Calculated properties

CH4 [I-43m, No. 217]; r²SCAN+D4; calculated density 0.57 g cm⁻³; formation energy with respect to competing phases -148 meV/atom
KSnO2 [P-1]; r2SCAN; calculated density 4.49 g cm⁻³; formation energy with respect to competing phases 26 meV/atom; crystal binding energy relative to isolated atoms 4.16 eV per atom
Nb2TcOs [Fm-3m]; revTPSS; calculated density 12.48 g cm⁻³; Fermi-level density of states 0.75 per eV per atom
Na2HfSi2O7 [P-1]; r2SCAN; calculated density 4.39 g cm⁻³; formation energy with respect to competing phases -11 meV/atom; crystal binding energy relative to isolated atoms 6.17 eV per atom
ThFe4Co [P-6m2, No. 187]; r2SCAN; calculated density 9.39 g cm⁻³; formation energy with respect to competing phases 64 meV/atom; crystal binding energy relative to isolated atoms 4.91 eV per atom; Fermi-level density of states 0.63 per eV per atom
BaCrN2 [Cmce, No. 64]; r2SCAN; calculated density 5.56 g cm⁻³; formation energy with respect to competing phases 29 meV/atom; crystal binding energy relative to isolated atoms 4.75 eV per atom; Fermi-level density of states 0.21 per eV per atom
Fe2CoAl4 [I4/mmm, No. 139]; r2SCAN; calculated density 5.54 g cm⁻³; formation energy with respect to competing phases 44 meV/atom; crystal binding energy relative to isolated atoms 4.35 eV per atom; Fermi-level density of states 0.39 per eV per atom
quadruple perovskite CaMn3V4O12; r2SCAN; calculated density 4.98 g cm⁻³; formation energy with respect to competing phases 3 meV/atom; crystal binding energy relative to isolated atoms 5.80 eV per atom; Fermi-level density of states 0.48 per eV per atom
AgVO2(TeO3) [Pbcm, No. 57]; r²SCAN+U; calculated density 5.43 g cm⁻³
LiTm3In4 [Im-3m, No. 229]; r2SCAN; calculated density 8.28 g cm⁻³; formation energy with respect to competing phases 19 meV/atom; Fermi-level density of states 0.54 per eV per atom
half-Heusler LiMgSb; r²SCAN+rVV10; calculated density 3.55 g cm⁻³; formation energy with respect to competing phases 213 meV/atom; crystal binding energy relative to isolated atoms 2.55 eV per atom
Th2SnC2 [C2/c, No. 15]; r2SCAN; calculated density 9.11 g cm⁻³; formation energy with respect to competing phases 12 meV/atom; crystal binding energy relative to isolated atoms 6.57 eV per atom; Fermi-level density of states 0.36 per eV per atom
chalcopyrite ZnSiAs2; r²SCAN+rVV10; calculated density 4.76 g cm⁻³; formation energy with respect to competing phases -112 meV/atom; crystal binding energy relative to isolated atoms 3.42 eV per atom; vs measured: density 4.69 g/cm³ (298 K, pycnometry)
LaAsP4 [P21/m, No. 11]; r²SCAN+D4; calculated density 4.12 g cm⁻³; formation energy with respect to competing phases 8 meV/atom
Rb6Au2Se [Immm, No. 71]; r²SCAN+rVV10; calculated density 4.07 g cm⁻³; formation energy with respect to competing phases 59 meV/atom; crystal binding energy relative to isolated atoms 2.19 eV per atom; Fermi-level density of states 0.50 per eV per atom
ThHg2Sn [I4/mmm]; r2SCAN; calculated density 12.08 g cm⁻³; formation energy with respect to competing phases 59 meV/atom; crystal binding energy relative to isolated atoms 2.85 eV per atom; Fermi-level density of states 0.58 per eV per atom
Pd2Te3 [R-3m, No. 166]; optB86b-vdW; calculated density 8.32 g cm⁻³; formation energy with respect to competing phases 16 meV/atom; Fermi-level density of states 0.39 per eV per atom
bismuthinite (Bi2S3); rev-vdW-DF2; calculated density 6.32 g cm⁻³; vs measured: density 6.78 g/cm³ (orthorhombic, 298 K)
Sc2IrGe2 [C2/m, No. 12]; r2SCAN; calculated density 7.83 g cm⁻³; formation energy with respect to competing phases 25 meV/atom; crystal binding energy relative to isolated atoms 5.54 eV per atom; Fermi-level density of states 0.41 per eV per atom
beta-VTeO4 [P21/c]; r2SCAN; calculated density 4.96 g cm⁻³; formation energy with respect to competing phases 8 meV/atom; crystal binding energy relative to isolated atoms 4.91 eV per atom
Tc3Co [P63/mmc]; PBEsol; calculated density 11.32 g cm⁻³; formation energy with respect to competing phases -33 meV/atom; Fermi-level density of states 1.09 per eV per atom
Sr2BeN2 [C2/m, No. 12]; r2SCAN; calculated density 4.15 g cm⁻³; formation energy with respect to competing phases 60 meV/atom; crystal binding energy relative to isolated atoms 4.32 eV per atom
Mn3Al [I4/mmm, No. 139]; r2SCAN; calculated density 5.94 g cm⁻³; formation energy with respect to competing phases -24 meV/atom; crystal binding energy relative to isolated atoms 3.51 eV per atom; Fermi-level density of states 0.54 per eV per atom
2H-MoS2; r²SCAN+rVV10; calculated density 4.86 g cm⁻³; formation energy with respect to competing phases 5 meV/atom; crystal binding energy relative to isolated atoms 5.04 eV per atom; vs measured: density 5.06 g/cm³ (hexagonal, molybdenite, 288 K), cohesive energy 5.18 eV per atom